{"formula": "interstitial H near the interface of SiO2 on the polar faces of 4H-SiC (model 3)", "case": "2.0 Å into the amorphous SiO2 from interface 2, the C face, (000-1), of 4H-SiC against SiO2, bonded to 1 C at charge +1, bonded to 1 C at charge -1", "xc": "HSE", "remark": "one site in one model; its rebonding leaves an atom further out short of a bond; the H stays a proton, with its electrons on the stack's own atoms; this method missed its lab check", "isotropic part of the C-13 hyperfine tensor on the atom with the most spin, charge state 0 [MHz]": 101.5}
{"formula": "C_O + F near the interface of amorphous Al2O3 on amorphous InGaZnO4", "case": "1.2 Å into the a-InGaZnO4 from interface 1", "xc": "HSE", "remark": "one site in one model; the defect moves or rebonds away from this site; its depth differs with its charge; this method missed its lab check", "isotropic part of the C-13 hyperfine tensor on the atom with the most spin, charge state +2 [MHz]": 13.8}